Simulation summary

## WNbS2Se2 in P-6m2
PBE+D3(BJ) results
density of states within about 0.4 eV of the Fermi level: 0.397 states/eV per atom

## SnPt2S2Se4 in C2
GGA-PBEsol results
remark: doubtful
electron effective mass: 0.67 m_e

## CdI2-type stannic selenide, freestanding sheet, number of layers: 2
vdW-DF-cx results
electron affinity: 5.41 eV
measured: SnSe2 (P-3m1): electron affinity = 5.18 eV (n-type)

## YGa2 in P6/mmm
r²SCAN results
density of states within about 0.4 eV of the Fermi level: 0.407 states/eV per atom

## ditantalum pentoxide(010) surface in Cmmm, 19.5 Å thick film
WC results
electron affinity: 4.96 eV
measured: Ta2O5 (phase not stated): electron affinity = 3.3 eV

## lautite (CuAsS), substitutional Ge impurity at the As site, 1 in every 8 substituted
rev-vdW-DF2 results
remark: doubtful: it includes the strain energy of another functional's geometry
substitution energy: -0.35 eV

## ordered Sn0.25Ge0.75Te(010) surface in Cm, 4.2 Å thick film
GGA-PBEsol results
mean distance to the nearest neighbour: 2.786 Å
distance between the film's outermost nuclei: 2.312 Å
shortest distance between two atoms: 2.761 Å

## Sr2TiSnO6(100) surface in I4/m, 8.5 Å thick film
GGA-PBE results
surface energy: 0.97 J/m2

## ordered AlP0.25As0.75(010) surface in Cm, 9.9 Å thick film
LDA results
ionization potential: 5.69 eV

## CuIrO3 in R-3c
SevenNet-0 (machine-learned potential) results
elastic constant C44: 48.50 GPa
highest zone-centre vibration of the computed cell: 534.1 cm⁻¹

## rhombohedral diantimony triselenide, freestanding sheet, number of layers: 3
r2SCAN+D3(BJ) results
electron affinity: 4.88 eV
measured: Sb2Se3 (Pnma): electron affinity = 4.15 eV

## PdNiSi2 in P21/m, (010) surface, 3.4 Å film
r²SCAN results
remark: doubtful: it includes the strain energy of another functional's geometry
surface energy: 1.54 J/m2

## alpha-quartz germanium(IV) oxide(0001) surface in P3_221, 9.5 Å thick film
PBE0@PBE results
electron affinity: 3.79 eV

## Ti2ZnSi in Pmmm
PET-OMat-S (machine-learned potential) results
lowest optical phonon at the zone centre (negative if imaginary): 121.2 cm⁻¹

## phi-AgIn2 in I4/mcm, neutral Ag vacancy, 24-atom cell
GGA-PBE results
density of states within about 0.4 eV of the Fermi level: 0.439 states/eV per atom

## 4H-zinc monosulfide, neutral S vacancy (site 1 of 2), zinc-rich, 32 atoms/cell
revPBE results
remark: doubtful: it includes the strain energy of another functional's geometry
formation energy: 1.71 eV